film of Y(0001) on VSi-terminated V3Si(001) by r²SCAN+rVV10 → work of interfacial separation per unit area 3.33 J/m2, W_adh (upper limit 2 × metal surface energy) 2.42 J/m2, angle of contact 0 °, metal–substrate distance 2.28 angstrom
two-layer MoNCl3 by r²SCAN+rVV10 → separation work 0.158 J/m2, tangential stiffness 7.9 GPa/nm, vertical distance between the layers' facing surface atoms 0.734 angstrom
hexagonal Ti2GaC(0001)/monoclinic Pd5B2(100) junction by r²SCAN+rVV10 → interface separation energy 4.47 J/m2, minimum atom–atom distance between film and substrate 2.50 angstrom, work function of Ti2GaC minus that of Pd5B2 -0.08 eV
film of Sn(100) on BiOCl(001) by r²SCAN+rVV10 (remark: this method failed its lab check) → work of interfacial separation per unit area 0.31 J/m2, W_adh (upper limit 2 × metal surface energy) 0.31 J/m2, angle of contact 118 °
rhombohedral KLaS2(10-11)/tetragonal Ba2TiSi2O8(100) junction by r²SCAN+rVV10 → interface separation energy 0.64 J/m2, minimum atom–atom distance between film and substrate 2.43 angstrom, interfacial dipole 0.17 eV
rhombohedral SrCN2(01-12)/tetragonal WO3(001) junction by r²SCAN+rVV10 → interface separation energy 0.50 J/m2, minimum atom–atom distance between film and substrate 2.46 angstrom, interfacial dipole -1.65 eV
tetragonal ZrAl3(001)/cubic FeNi3(100) junction by r²SCAN+rVV10 → interface separation energy 4.71 J/m2, minimum atom–atom distance between film and substrate 2.33 angstrom, work function of ZrAl3 minus that of FeNi3 -0.62 eV
P6/mmm LaGa2(10-12) on I-42m Cu2ZnSiTe4(001) by r²SCAN+rVV10 (remark: this method failed a lab check: work of separation) → interface separation energy 1.72 J/m2
oP10-CrB4(100)/trigonal La2O3(0001) junction by r²SCAN+rVV10 (remark: this method failed a lab check: work of separation) → interface separation energy 2.10 J/m2
P-4m2 HgCdTe2(001) [zincblende (100)] on P63/mmc BN(0001) by r²SCAN+rVV10 → interface separation energy 0.28 J/m2, minimum atom–atom distance between film and substrate 3.51 angstrom, interfacial dipole 0.31 eV
AlB2-type ThNi2(0001)/cubic Cs2PbCl6(111) junction by r²SCAN+rVV10 (remark: this method failed a lab check: work of separation) → interface separation energy 2.59 J/m2
trigonal Ag2BaS2(0001)/orthorhombic CsO(010) junction by r²SCAN+rVV10 → interface separation energy 0.60 J/m2, minimum atom–atom distance between film and substrate 2.31 angstrom, interfacial dipole 0.97 eV
film of Ag(111) on MoN(0001) by r²SCAN+rVV10 → work of interfacial separation per unit area 1.76 J/m2, W_adh (upper limit 2 × metal surface energy) 1.76 J/m2, angle of contact 65 °, metal–substrate distance 1.74 angstrom
GaSe(0001) [P6_3/mmc]/monoclinic Zn2V2O7(021) junction by r²SCAN+rVV10 → interface separation energy 0.21 J/m2, minimum atom–atom distance between film and substrate 2.86 angstrom, interfacial dipole -0.29 eV
tetragonal WSi2(001)/cubic Cs2PtCl6(100) junction by r²SCAN+rVV10 (remark: this method failed a lab check: work of separation) → interface separation energy 0.31 J/m2
hexagonal MoC(10-10)/bcc V(110) junction by r²SCAN+rVV10 → interface separation energy 6.96 J/m2, minimum atom–atom distance between film and substrate 1.87 angstrom, work function of MoC minus that of V 0.32 eV
trigonal CaSb2O6(11-20)/orthorhombic TcP3(100) junction by r²SCAN+rVV10 → interface separation energy 2.94 J/m2, minimum atom–atom distance between film and substrate 1.57 angstrom, interfacial dipole 0.19 eV
tetragonal LiOH(001)/Ruddlesden-Popper Ba2ZrS4(001) junction by r²SCAN+rVV10 → interface separation energy 0.52 J/m2, minimum atom–atom distance between film and substrate 2.10 angstrom, interfacial dipole -1.10 eV
orthorhombic ZrPtGe(001)/hexagonal InN(10-10) junction by r²SCAN+rVV10 (remark: this method failed a lab check: work of separation) → interface separation energy 2.16 J/m2
P-43n Ag3PO4(100) on P42/nmc ZrO2(001) by r²SCAN+rVV10 → interface separation energy 1.18 J/m2, minimum atom–atom distance between film and substrate 2.22 angstrom, interfacial dipole -0.65 eV
fcc Ni(110)/zinc-blende AlSb(110) junction by r²SCAN+rVV10 (remark: this method failed a lab check: work of separation) → interface separation energy 3.06 J/m2
fcc Pd(110)/orthorhombic Ag2GeO3(001) junction by r²SCAN+rVV10 (remark: this method failed a lab check: work of separation) → interface separation energy 2.23 J/m2
Fm-3m Rh(100) on P4/nmm WO3(001) by r²SCAN+rVV10 (remark: this method failed a lab check: work of separation) → interface separation energy 1.06 J/m2
cubic Li2Se(110)/hexagonal InGaO3(11-20) junction by r²SCAN+rVV10 → interface separation energy 1.21 J/m2, minimum atom–atom distance between film and substrate 1.79 angstrom, interfacial dipole 0.07 eV
C2/m Ni3Sn4(001) on P-4m2 Si3Ge(110) [diamond structure (100)] by r²SCAN+rVV10 (remark: this method failed a lab check: work of separation) → interface separation energy 1.75 J/m2
cubic LaPt2(110)/monoclinic Ga2Se3(010) junction by r²SCAN+rVV10 (remark: this method failed a lab check: work of separation) → interface separation energy 2.06 J/m2
film of RuAl(110) on BaSO4(001) by r²SCAN+rVV10 (remark: this method failed its lab check) → work of interfacial separation per unit area 0.52 J/m2, W_adh (upper limit 2 × metal surface energy) 0.52 J/m2, angle of contact 144 °
hexagonal BaAg5(0001)/tetragonal AlGaAs2(100) [zincblende (110)] junction by r²SCAN+rVV10 (remark: this method failed a lab check: work of separation) → interface separation energy 1.18 J/m2
cubic Ir(100)/cubic CdSe(100) junction by r²SCAN+rVV10 (remark: this method failed a lab check: work of separation) → interface separation energy 2.83 J/m2
P-4m2 Ga2AsP(100) [zincblende (110)] on Fm-3m AgBr(100) by r²SCAN+rVV10 → interface separation energy 0.76 J/m2, minimum atom–atom distance between film and substrate 2.37 angstrom, interfacial dipole 0.37 eV
rhombohedral MoS2(0001)/cubic GeTe(111) junction by r²SCAN+rVV10 → interface separation energy 0.32 J/m2, minimum atom–atom distance between film and substrate 2.97 angstrom, interfacial dipole 0.21 eV
film of Au(111) on MoC(10−11) by r²SCAN+rVV10 → work of interfacial separation per unit area 2.96 J/m2, W_adh (upper limit 2 × metal surface energy) 2.45 J/m2, angle of contact 0 °, metal–substrate distance 2.22 angstrom